DFT results

crystal	symmetry	case	functional	remark	result	measured
Al3 C3 Lu2 N1	P63/mmc, hexagonal	-	r2SCAN meta-GGA	-	density 7.18 g/cm³; energy above competing phases 1 meV/atom; cohesive energy 6.05 eV/atom	-
S1 Se3 W2	P3m1, trigonal	temperature: 300	r2SCAN+rVV10	-	lattice thermal conductivity along c at 300 K by the Boltzmann equation in r2SCAN 1.93 W/(m K)	-
cesium indium telluride CsInTe2	I-42d, tetragonal	temperature: 300, bands: hse06, carriers: electrons, doping: 19	AMSET without the carriers' screening of phonons (r2SCAN's bands fitted to HSE06's, with spin-orbit coupling)	-	Seebeck coefficient with 10¹⁹ electrons per cm³ at 300 K by AMSET -166 μV/K; peak power factor with electrons at 300 K by AMSET 1.4 μW/(cm K²); peak power factor with electrons at 300 K by AMSET along the best axis 1.5 μW/(cm K²); ratio of the best axis's peak power factor with electrons at 300 K by AMSET to the worst axis's at that doping 1.6; peak figure of merit with electrons at 300 K for an assumed lattice 0.04	-
Bi2 Ca1 Mg1 Se6 Y6	Fm-3m, cubic	-	r2SCAN+rVV10	-	density 5.99 g/cm³; energy above competing phases 112 meV/atom; cohesive energy 4.90 eV/atom; states at Fermi level 0.44 per eV per atom	-
Cu4 Ge1 O4	I41/a, tetragonal	-	r2SCAN+U	-	density 5.18 g/cm³; energy above competing phases 99 meV/atom	-
MgPd2Tl intermetallic	Fm-3m, cubic	-	r2SCAN meta-GGA	-	shear modulus 23 GPa; Young's modulus 65 GPa	-
cadmium zinc antimonide CdZnSb4	F222, orthorhombic	-	r2SCAN+rVV10	-	density 6.28 g/cm³; energy above competing phases 45 meV/atom; cohesive energy 2.36 eV/atom	-
iridium boride Ir4B3	Fmm2, orthorhombic	-	r2SCAN meta-GGA	-	bulk modulus 322 GPa	-
Cu2 S4 Sb1 Tl1	P3121, trigonal	temperature: 300	r2SCAN meta-GGA	-	lattice thermal conductivity along c at 300 K by the Boltzmann equation in r2SCAN 0.72 W/(m K)	-
strontium scandium iridium oxide Sr3Sc2Ir2O12	P42/n, tetragonal	(101) face	r2SCAN meta-GGA	-	surface energy 1.3 J/m2	-
P1 Rh1 S1(201) surface	P213, cubic	-	r2SCAN+rVV10	may be polar	surface energy 2.0 J/m2	-
MAX-phase Ti2GaN	-	-	DFT (PBEsol)	-	density 5.88 g/cm³; energy above competing phases -55 meV/atom; states at Fermi level 0.41 per eV per atom	density 5.73 g/cm³ (hexagonal, calculated from lattice parameters)
Y2BeO4	Pnma	-	r2SCAN meta-GGA	-	density 4.58 g/cm³; energy above competing phases 29 meV/atom; cohesive energy 6.93 eV/atom	-
manganese titanium oxide Mn2TiO6	P1, triclinic	-	PBEsol+U	-	electronic permittivity 8.40; lowest optical vibration at Γ 127 cm⁻¹; highest vibration at Γ, with the longitudinal shift 782 cm⁻¹; static birefringence 1.99; lowest polar vibration 127 cm⁻¹	-
trizinc diarsenide (Zn3As2)	P-1, triclinic	-	HSE06 hybrid DFT	-	calculated band gap 0.9 eV	Zn3As2 (tetragonal): band gap 0.93 eV (300 K)
ScTi2Ru3 intermetallic	P4/mmm, tetragonal	(213) face	DFT (PBEsol)	-	surface energy 2.8 J/m2	-